Calculated properties

According to DFT (r2SCAN), WC (tungsten monocarbide) in P6̄m2, #187 (WC-type phase, compressed in the [21̄1̄0] direction under uniaxial stress conditions) has a tensile modulus at low strain of 643 GPa.
According to DFT (r2SCAN), NiAl3 in Pnma (cementite-type structure, axes c < a < b, in tension along [001], other stresses relaxed) has a tensile modulus at low strain of 158 GPa.